DFT-PBEsol predicts that the point defect Va_{Hf}[0] in a sheet of Hf2TiTe6 (vs. pure elements, 27 atoms/cell) has a defect formation enthalpy ΔHf of 4.34 eV.
OFR2 gives the point defect N_{C}[0] in rhombohedral Hf2CN [R3m] (vs. pure elements, 28 atoms/cell) (remark: doubtful: it includes the strain energy of another functional's geometry) a defect formation enthalpy ΔHf of -2.44 eV.
rVV10 gives the point defect Va_{Sn}[0] in orthorhombic MgSnO2 [Aem2] (vs. pure elements, 32 atoms/cell) a defect formation enthalpy ΔHf of 0.87 eV.
MS-PBEl gives the point defect C_{i}[0] in cubic RuAl12 [Im-3] (Al-rich environment, 26 atoms per supercell) (remark: doubtful: it includes the strain energy of another functional's geometry) a defect formation enthalpy ΔHf of 1.71 eV.
PET-OMat-S (machine-learned potential) predicts that a neutral P vacancy in hexagonal Na3P [P63/mmc] (24-atom cell, P-rich) has a defect formation enthalpy ΔHf of 2.24 eV.
DFT-r2SCAN predicts that the point defect Va_{F}[0] in orthorhombic CaH2F4 [Fddd] (vs. pure elements, 28 atoms/cell) has a defect formation enthalpy ΔHf of 6.53 eV.
DFT-r2SCAN predicts that the point defect B_{i}[0] in orthorhombic Hf2CrN3 [Immm] (vs. pure elements, 30 atoms/cell) (remark: doubtful: it includes the strain energy of another functional's geometry) has a defect formation enthalpy ΔHf of 4.92 eV.
DFT-r2SCAN gives the point defect Va_{Si}[0] (site 1 of 3) in orthorhombic ordered Ge1.5Si1.5C [Pmm2] (vs. pure elements, 32 atoms/cell) a defect formation enthalpy ΔHf of 0.52 eV.
DFT-r2SCAN predicts that the point defect Ru_{Ni}[0] in orthorhombic Y2RuNiGa4 [Amm2] (vs. pure elements, 32 atoms/cell) has a defect formation enthalpy ΔHf of 0.45 eV.
r2SCAN+SOC predicts that the point defect H_{i}[0] in trigonal TaNbMo5P7 [P3m1] (vs. pure elements, 42 atoms/cell) has a defect formation enthalpy ΔHf of 0.00 eV.
r2SCAN+D3(BJ)-ATM predicts that the point defect Va_{P}[0] in orthorhombic BeGePAs [I2_12_12_1] (vs. pure elements, 64 atoms/cell) (remark: doubtful: it includes the strain energy of another functional's geometry) has a defect formation enthalpy ΔHf of 2.90 eV.
vdW-DF-cx predicts that a neutral B interstitial in Ca4Cu [P-1] (30-atom cell, Cu-rich) (remark: doubtful: it includes the strain energy of another functional's geometry) has a defect formation enthalpy ΔHf of 0.72 eV.
r2SCAN+D3(BJ) gives the point defect Va_{Cu}[0] in orthorhombic K2CuP [Cmcm] (vs. pure elements, 32 atoms/cell) a defect formation enthalpy ΔHf of 1.36 eV.
DFT-PBEsol gives the point defect Va_{In}[0] in tetragonal InAs [P4_2/mnm] (In-rich environment, 32 atoms per supercell) (remark: doubtful) a defect formation enthalpy ΔHf of 3.28 eV.
PET-MAD-S 1.6 (machine-learned potential) gives the point defect Pd_{Zn}[0] (12-fold site) in hexagonal Pd2AuZn6 [P-62m] (vs. pure elements, 27 atoms/cell) a defect formation enthalpy ΔHf of -0.46 eV.
OFR2 gives a neutral Ti-on-Mo antisite in ZrTi2MoN2 [P2/m] (24-atom cell, from the pure elements) (remark: doubtful: it includes the strain energy of another functional's geometry) a defect formation enthalpy ΔHf of -1.23 eV.
DFT-HSE06 gives the point defect Va_{Ba}[0] in tetragonal Ba2Pd4GaSb3 [P-4m2] (vs. pure elements, 30 atoms/cell) (remark: doubtful: it includes the strain energy of another functional's geometry) a defect formation enthalpy ΔHf of 3.86 eV.
DFT (LDA) gives a neutral P vacancy (4-fold site) in CaP4 [P21/c] (30-atom cell, Ca-rich) (remark: doubtful: it includes the strain energy of another functional's geometry) a defect formation enthalpy ΔHf of 1.22 eV.
DFT-r2SCAN gives the point defect In_{Zr}[0] (14-fold site) in hexagonal Zr6MnIn2 [P-62m] (vs. pure elements, 27 atoms/cell) a defect formation enthalpy ΔHf of 0.00 eV.
DFT-PBEsol predicts that a neutral Pd vacancy in Ca2PtPdSn4 [Amm2] (32-atom cell, from the pure elements) has a defect formation enthalpy ΔHf of 1.91 eV.
BEEF-vdW gives the point defect Va_{Pu}[0] (15-fold site) in rhombohedral PuB2C [R-3m] (vs. pure elements, 24 atoms/cell) (remark: doubtful: it includes the strain energy of another functional's geometry) a defect formation enthalpy ΔHf of 4.75 eV.
DFT-PBEsol predicts that the point defect Va_{Ge}[0] (site 2 of 5) in monoclinic Ge5Si2C [Cm] (vs. pure elements, 32 atoms/cell) has a defect formation enthalpy ΔHf of 1.75 eV.
r2SCAN+SOC gives a neutral N vacancy in Zr5Ge3N [P63/mcm] (36-atom cell, from the pure elements) (remark: doubtful: it includes the strain energy of another functional's geometry) a defect formation enthalpy ΔHf of 3.25 eV.
r2SCAN+D3(BJ) predicts that the point defect Va_{As}[0] (site 5 of 6) in orthorhombic ordered Ga0.375Al0.625As [Pmm2] (vs. pure elements, 64 atoms/cell) (remark: doubtful: it includes the strain energy of another functional's geometry) has a defect formation enthalpy ΔHf of 4.36 eV.